DFT results

We ran TASK on an O vacancy near the interface of amorphous La2O3 on amorphous SiO2 (0.3 Å into the amorphous SiO2 from interface 1, at a site bonded to 2 La + 1 Si) (remark: one site in one model; shallow levels aren't counted) and found that its equilibrium trap charge state with EF at Ev of a-La2O3 is 2 e and its equilibrium charge state at EF = EC in a-La2O3 is 0.00 e.